First-principles data

Compound	Space group	Case	Method	Result
AuSrSi3	I4mm	(100)-oriented surface	DFT-r2SCAN	adsorption energy of O by r2SCAN -1.757 eV; adsorption energy of OOH by r2SCAN 2.66 eV; adsorption energy of O less that of OOH by r2SCAN -4.42 eV
MnLaN2	Pmmn	(001)-oriented surface	DFT-r2SCAN	adsorption energy of O by r2SCAN 0.375 eV
Fe2TiGa	Fm-3m	(311) surface	DFT-r2SCAN	adsorption energy of O by r2SCAN -2.098 eV
FeMn2B2	P4/mbm	(201)-oriented surface	DFT-r2SCAN	adsorption energy of O by r2SCAN -1.224 eV
Co7Mn	Im-3m	(110)-oriented surface, slab: large	DFT-r2SCAN	adsorption energy of O by r2SCAN -0.535 eV
CuLi2O2	Immm	(100)-oriented surface, slab: large	DFT-r2SCAN	adsorption energy of O by r2SCAN -0.28 eV
PtRu2	P6_3/mmc	(0001)-oriented surface, slab: large	DFT-r2SCAN	adsorption energy of O by r2SCAN -0.81 eV; adsorption energy of CO by r2SCAN -2.08 eV; adsorption energy of O less that of CO by r2SCAN 1.265 eV
fcc Pt	-	(111)-oriented surface, slab: large	DFT-r2SCAN	adsorption energy of O by r2SCAN 1.23 eV
PtTe	R-3m	(0001)-oriented surface	DFT-r2SCAN	adsorption energy of O by r2SCAN 2.18 eV; adsorption energy of OH by r2SCAN 0.92 eV; adsorption energy of O less that of OH by r2SCAN 1.27 eV
cherepanovite (RhAs)	-	(011)-oriented surface	DFT-r2SCAN	adsorption energy of O by r2SCAN 1.52 eV; adsorption energy of C by r2SCAN 3.65 eV; adsorption energy of C less that of O by r2SCAN 2.121 eV
Ni2TaAl	Fm-3m	(110) surface	DFT-r2SCAN	adsorption energy of O by r2SCAN -2.006 eV
CrCoPt2	P4/mmm	(111) surface	DFT-r2SCAN	adsorption energy of O by r2SCAN -0.37 eV; adsorption energy of C by r2SCAN 2.48 eV; adsorption energy of C less that of O by r2SCAN 2.85 eV
TlPt5Si	P4/mmm	(001)-oriented surface	DFT-r2SCAN	adsorption energy of O by r2SCAN 1.376 eV; adsorption energy of OOH by r2SCAN 3.42 eV; adsorption energy of O less that of OOH by r2SCAN -2.04 eV
Pd17Se15	Pm-3m	(110)-oriented surface	DFT-r2SCAN	adsorption energy of O by r2SCAN 1.71 eV; adsorption energy of CO by r2SCAN -1.30 eV; adsorption energy of O less that of CO by r2SCAN 3.007 eV
Sc6N5	C2/m	slab: large	DFT-r2SCAN	adsorption energy of O by r2SCAN -4.247 eV
Rh2GeAs	Pmc2_1	(110)-oriented surface	DFT-r2SCAN	adsorption energy of O by r2SCAN 1.10 eV; adsorption energy of CO by r2SCAN -1.19 eV; adsorption energy of O less that of CO by r2SCAN 2.282 eV
CoFeMn2	F-43m	(110)-oriented surface	DFT-r2SCAN	adsorption energy of O by r2SCAN -1.611 eV
Co2TaB2	I4/mmm	(112)-oriented surface	DFT-r2SCAN	adsorption energy of O by r2SCAN -1.484 eV
Cu6NaO8	Fm-3m	(111)-oriented surface	DFT-r2SCAN	adsorption energy of O by r2SCAN 3.09 eV; adsorption energy of OH by r2SCAN 0.93 eV; adsorption energy of O less that of OH by r2SCAN 2.15 eV
D03 GaFe3	-	(110)-oriented surface	DFT-r2SCAN	adsorption energy of O by r2SCAN -1.075 eV
Y7In3N2	Cmmm	(101) surface, slab: large	DFT-r2SCAN	adsorption energy of O by r2SCAN -3.76 eV
YFe3	P63/mmc	(10-10) surface, slab: large	DFT-r2SCAN	adsorption energy of O by r2SCAN -2.905 eV
FeCo3B4	Pm	(012) surface	DFT-r2SCAN	adsorption energy of O by r2SCAN -0.759 eV
Al2Ti5N3	R-3m	(01-12) surface	DFT-r2SCAN	adsorption energy of O by r2SCAN -2.863 eV
GaFeCo2	Fm-3m	(110)-oriented surface	DFT-r2SCAN	adsorption energy of O by r2SCAN -0.62 eV; adsorption energy of N by r2SCAN -0.58 eV; adsorption energy of N less that of O by r2SCAN 0.035 eV
InCdY2	Fm-3m	(110)-oriented surface, slab: large	DFT-r2SCAN	adsorption energy of O by r2SCAN -2.982 eV
FeMn4C2	C2	(310)-oriented surface	DFT-r2SCAN	adsorption energy of O by r2SCAN -1.335 eV
TaNb2Mo2	Cmcm	(010) surface	DFT-r2SCAN	adsorption energy of O by r2SCAN -2.438 eV
Y2Zr3Si4	P21/c	(100) surface	DFT-r2SCAN	adsorption energy of O by r2SCAN -2.283 eV
Co2HfB2	I4/mmm	(001)-oriented surface	DFT-r2SCAN	adsorption energy of O by r2SCAN -2.09 eV
Ti2Ni3Si	P63/mmc	(0001) surface	DFT-r2SCAN	adsorption energy of O by r2SCAN -1.513 eV
Fe3PtN	Pm-3m	(100) surface	DFT-r2SCAN	adsorption energy of O by r2SCAN 0.039 eV